Simulation summary

SiHCl<sub>3</sub> adsorbate on the Si termination of NiSi<sub>2</sub>(111) with an existing CH<sub>2</sub>CHCH<sub>2</sub> adlayer (5.2 CH<sub>2</sub>CHCH<sub>2</sub> nm⁻²), slab cell with a surface area of 1.15 nm² by rev-vdW-DF2 (remark: the surface itself rearranges; the layer has a lower arrangement that the search missed; the search may have missed a lower arrangement of the layer) → longest Cl-Si bond length within the adsorbate 2.05 Å, Si-H bond length within the adsorbate 1.48 Å